Simulation summary

Within PBE0-D3(BJ)/SMD//B3LYP-D4, Si-O bond breaking by F⁻(aq) in SiO2 modeled as a Si(OH)F2-OSiH3 cluster (extra explicit waters: 2, etchant: 1 M, mechanism: associative) (remark: this method missed its lab check; the change with temperature is unreliable) is found to have a log10 of the Eyring rate per bond in s⁻¹ (80 °C, 1 mol/L of etchant) of 1.9. Within r2SCAN meta-GGA, Cl at the coincidence interface of Cu(111) with Al-terminated α-Al2O3(0001) (most stable site, one solute atom per 0.72 nm², matched at 13:4 surface cells, rotated by 13.9°, Al2O3 strained by -4.2% and -4.2%) (remark: an idealized interface, with no sites tried inside the Al2O3) is found to have a shortest Cl-Al distance from the solute of 2.22 Å, a shortest Cl-Cu distance from the solute of 2.46 Å, a shortest Cl-O distance from the solute of 2.98 Å, a Bader charge of the Cl solute of -0.75 e and a Voronoi volume of the Cl solute of 15.8 Å³. A chlorine–vacancy defect pair (Cl_O–V_O) in monoclinic zirconia (charge -2, spin 1/2, on the O site with 4 Zr at a mean 2.21 Å and the O site with 3 Zr at a mean 2.09 Å, about C1 symmetry, nucleus: O with 4 Zr at 2.14 to 2.30 Å, 2.3 Å from the atom with the most spin) was studied in r2SCAN on HSE06 geometries (remark: in a test radical the isotropic part was over 25% off the all-electron value), where its isotropic ¹⁷O hyperfine coupling a equals -5.30 MHz and its axial ¹⁷O hyperfine coupling b (A∥ = a + 2b) equals -2.70 MHz. An In atom (bonded to 6 O; 3.34 Å from the defect) at an O vacancy (charge 0; the missing O was bonded to 1 In and 2 Ga; nearest metals Ga at 1.4 Å, Ga at 1.5 Å, In at 2.3 Å, In at 3.3 Å and In at 3.7 Å) in InGaZnO4 quenched into the amorphous state at 270 K ps⁻¹ was studied in HSE06 on r2SCAN geometries (remark: such values missed their lab check, which had only other elements; a learned potential made the glass; includes a lasting rearrangement of the glass), where its quadrupole coupling C_Q of ¹¹⁵In equals 222 MHz. a shorted capacitor of monoclinic (P21/c) HfO2 (001) between Si-ended CoSi2(001) electrodes (8 cation planes thick, clamped to the polar phase's lattice, twofold axis a along the polar phase's long axis, fluorite-type CoSi2 strained to fit the film, abrupt single-domain model) was studied in PBEsol with a finer k-mesh on r2SCAN+rVV10 geometries (remark: not checked against measurements; the electrode is strained by up to 5.6%), where its energy relative to the same capacitor with a polar film equals -36 meV per formula unit. breithauptite (NiSb) (P63/mmc) was studied in r2SCAN + Boltzmann transport (remark: this method missed its lab check), where its phonon-limited resistivity at 673 K (along a) equals 18.5 μΩ cm, its phonon-limited resistivity at 673 K (along c) equals 23.9 μΩ cm and its phonon-limited resistivity at 673 K (averaged over directions) equals 20.0 μΩ cm. Within RPBE, interstitial H at the (101)[010] symmetric tilt grain boundary in θ-CuAl2 (0.92 nm² per solute atom) (remark: not checked against measurements; a lower structure of the clean boundary exists) is found to have a segregation energy from an interstitial site in bulk CuAl2 (negative if bound) (most stable site) of -0.07 eV. Ordered Ge-for-Si substitution (1 per 2 Si sites) in silicon (Fd-3m) (neutral SiGe supercell, space group F-43m, uniaxial tension along [111], all other stress components relaxed) was studied in DFT (PBEsol) (remark: not checked against measurements; earlier instabilities weren't tested), where its ideal tensile strength (first peak of the true stress) equals 16.9 GPa, its engineering tensile strain at the peak stress equals 17.5 % and its change in the ideal tensile strength from the pure host's equals -16.3 %. Within r2SCAN on PBEsol geometries, anti-site disordering in lithium aluminide (Fd-3m) (chemical long-range order 0.00 on a scale from 0 for random to 1 for ordered) (remark: a cell changed shape, which a film might not allow) is found to have a density of states at the Fermi level of 0.29 states/(eV atom) and an energy above the perfect crystal of 0.103 eV/atom. A C atom (in C6H16NSi; bonded to 3 H and C; one of 4 alike) of reacted SiH3(NiPr2) (split into C6H16NSi (on Co and Si) and H (on Co and Si)) on CoSi2(111) (bare, Si-Co-Si termination) (0.91 nm⁻² coverage) was studied in RPBE ΔSCF on r2SCAN+rVV10 geometries (remark: its lab check passed, but had no case like this; other products may be lower), where its core-level C 1s binding energy (from the Fermi level, calibrated to one measured line) equals 284.39 eV. the reaction Ti(CH3NCH2)(N(CH3)2)Cl2* → Ti(N(CH3)2)Cl2* + CH3NCH2* on Si/Ti-terminated C54-TiSi2(131) (axes a < b < c) was studied in RPBE//rev-vdW-DF2 (remark: this method puts whole depositions too far uphill), where its reaction energy (each species adsorbed separately) equals -1.05 eV. The (111) extrinsic stacking fault in silicon carbide (F-43m) (periodic images 48 Å apart) was studied in HSE06 on r2SCAN geometries (remark: a shift away from the gap comes only from the repetition; not converged with the faults' spacing), where its theoretical band gap narrowing equals 0.015 eV, its valence band edge relative to the perfect crystal's equals 0.056 eV and its conduction band edge relative to the perfect crystal's equals 0.041 eV. Within r2SCAN meta-GGA, a single La interstitial in amorphous sp² BN (in the +1 charge state, mean over the most stable site of each cell) (remark: the glass is a bond-switching model) is found to have a Bader charge of La of 2.02 e and a net spin moment of 0 μB. Within r2SCAN+rVV10, the reaction Si-O + HF → Si-F + H-O of one molecule with one Si-O bond in Zn2SiO4 (amorphous) (at one 1.64 Å bond of the attacked SiO4 unit, selected for low transition-state energy, the leaving O bound to 1 Si and 2 Zn at 108° and 125° from the bond) (remark: a learned potential made the glass; other bonds change too; rough, as the saddle's unstable mode wasn't resolved; includes a lasting rearrangement of the glass; a higher saddle may lie on the way) is found to have a zero-point correction to the transition-state energy (relative to the free gas and the empty glass) of 0.09 eV. Within r2SCAN+rVV10//rev-vdW-DF2, SiI2_ad → SiI_ad + I_ad on δ-Ni2Si (100) (Ni-terminated, axes b < a < c) (remark: not checked against measurements; a bond is so stretched that an adsorbate may be little more than its pieces) is found to have a reaction energy (each species adsorbed separately) of -0.56 eV. Within r2SCAN+rVV10, an unsupported 8-cation-layer HfO2 (011) slab cleaved from the monoclinic P21/c phase (HF coverage of 3 per 37 Å² on each side) (remark: not checked against measurements) is found to have a surface energy (mean of both faces, relative to the crystal and free HF at 0 K) of -0.85 J/m², an energy relative to the bulk monoclinic (P21/c) phase and free HF at 0 K of -247.9 meV per cation and an energy change from the bare film (per HF taken up, negative if favorable) of -2.199 eV. Within r2SCAN+rVV10, a shorted metal-ferroelectric-metal structure of Pca2_1 Hf0.5Zr0.5O2(001) with Rh(110) as top and bottom electrodes (8-cation-layer ordered-alloy film, fcc Rh coherently strained to it, single domain, atomically abrupt interfaces, cubic fluorite as the polarization reference, P pointing from layer 1 to the last layer) (remark: not checked against measurements) is found to have a mean cation Bader charge in cation plane 1 of 2.59 e, a mean cation Bader charge in cation plane 2 of 2.67 e, a mean cation Bader charge in cation plane 3 of 2.67 e, a mean cation Bader charge in cation plane 4 of 2.67 e, a mean cation Bader charge in cation plane 5 of 2.67 e and a mean cation Bader charge in cation plane 6 of 2.67 e. Within harmonic transition-state theory on rev-vdW-DF2, the dissociation of adsorbed CH3CHCH into adsorbed CH3CCH and H on Ni(111) (remark: this method missed its lab check on barriers) is found to have a log10 of the forward rate constant in s⁻¹ (200 °C) of 10.5, a log10 of the forward rate constant in s⁻¹ (300 °C) of 10.9, a log10 of the forward rate constant in s⁻¹ (400 °C) of 11.2 and a log10 of the backward rate constant in s⁻¹ (300 °C, per site at unit coverages) of 4.4. Within r2SCAN+rVV10//rev-vdW-DF2, the reaction AlH(hfac)* → Al(hfac)* + H* on Ru(0001) (hfac: hexafluoroacetylacetonate) (remark: this method puts whole depositions too far uphill) is found to have a reaction energy (each species adsorbed separately) of -0.21 eV. Within scalar-relativistic r2SCAN, a single gas-phase pair of neutral Na and Rb atoms (lowest of the calculated electronic states) is found to have a highest occupied orbital energy (0.5 Å apart) of -3.32 eV, a highest occupied orbital energy (0.6 Å apart) of -2.15 eV, a highest occupied orbital energy (0.7 Å apart) of -2.73 eV, a highest occupied orbital energy (0.8 Å apart) of -2.08 eV, a highest occupied orbital energy (0.9 Å apart) of -3.26 eV and a highest occupied orbital energy (1 Å apart) of -3.32 eV. an overlayer of Cl atoms on hexagonal MoSi2(10-11) (Si termination) (slab area 1.07 × 10⁻¹⁴ cm² per cell) was studied in r2SCAN+rVV10//rev-vdW-DF2 (remark: not checked against measurements), where its mean formation energy per adsorbate (0.9 per nm², against Cl2(g)) equals -2.42 eV and its mean formation energy per adsorbate (3.7 per nm², against Cl2(g)) equals -2.21 eV. A nitrogen interstitial (N_i) in alpha-quartz silica (P3221) (charge -2, spin 1/2, about C1 symmetry, nucleus: N with 2 Si at 1.73 to 1.76 Å, part of the defect and with the most spin) was studied in HSE06 hybrid DFT (remark: this charge is never the stable one), where its net p spin on the atom (in its PAW sphere) equals 0.475 electrons. Within ωB97M-V//ωB97X-D3(BJ), the gas-phase reaction MoOF4 + B(OH)(OSiH3)2 → MoO(OB(OSiH3)2)F3 + HF (second reactant: a molecular model of boron's hydroxyl; surface modeled: silica) is found to have a Eckart tunneling factor at the highest transition state (100 °C) of 1.4, a Eckart tunneling factor at the highest transition state (200 °C) of 1.2, a Eckart tunneling factor at the highest transition state (300 °C) of 1.2 and a Eckart tunneling factor at the highest transition state (400 °C) of 1.1. missing O atom near the interface of amorphous HfO2 with amorphous In2O3 (1.6 Å into the amorphous In2O3 from interface 2, total charge +1, reaction: H in the O vacancy → the vacancy + H on a nearby anion) was studied in r2SCAN meta-GGA (remark: one path at one site in one model; may include a change elsewhere in the stack; not checked against measurements), where its forward barrier equals 1.13 eV.